Calculated properties

| formula | space group | theory | computed largest spacing between adjacent energy levels near the Fermi level [eV] | computed energy separation between the highest filled and lowest empty states [eV] |
|---|---|---|---|---|
| Ge2Si3 | R3m | DFT-LDA | 0.476 | 0.476 |